* LaScZn2 (No. 123), Hf_La center, substituted fraction x = 1/8: HSE06 hybrid DFT (remark: doubtful: it includes the strain energy of another functional's geometry) energy of substitution 1.05 eV
* Pt3Ni2CuAl9 (No. 156), Au_Pt center (site 1 of 3), substituted fraction x = 1/9: r²SCAN+rVV10+SOC (remark: doubtful: it includes the strain energy of another functional's geometry) energy of substitution 1.46 eV
* Nb14MoRh (P4/mmm), Ta substituting for Nb (site 1 of 5), 1 in 28: HSE06 hybrid DFT energy of substitution -0.06 eV
* MoNi2Si3 (No. 160), Nb_Mo center, substituted fraction x = 1/4: r²SCAN+SOC energy of substitution -0.95 eV
* CoPdGe2Si2 (R3m), Al substituting for Si (4-fold site), 1 in 8: DFT (PBEsol) energy of substitution -0.52 eV
* Ca2LaAlN (No. 10), Zn_Al center, substituted fraction x = 1/6: PET-OMat-S (machine-learned potential) energy of substitution 0.17 eV
* CsCl-type PdIn, Na_In center, substituted fraction x = 1/16: BEEF-vdW (remark: doubtful) energy of substitution 0.14 eV
* Mn2Pd4SnSb (No. 166), Cd_Sb center, substituted fraction x = 1/4: r2SCAN meta-GGA energy of substitution -0.14 eV
* Sr5Ge3 (No. 140), Si_Ge center (8-fold site), substituted fraction x = 1/12: DFT (PBEsol) (remark: doubtful: it relaxed to a cell whose proportions differ from the given one's by over 8%) energy of substitution 0.53 eV
* WMoSi4C6 (No. 156), Bi_Si center (site 1 of 4), substituted fraction x = 1/16: r²SCAN+SOC (remark: doubtful: it includes the strain energy of another functional's geometry) energy of substitution 5.16 eV
* Ge2Si (P1), C substituting for Ge (site 2 of 8), 1 in 16: HSE06 hybrid DFT energy of substitution 2.11 eV
* Na2ScSbTe4 (No. 10), Ti_Sb center, substituted fraction x = 1/4: DFT (PBEsol) energy of substitution -1.11 eV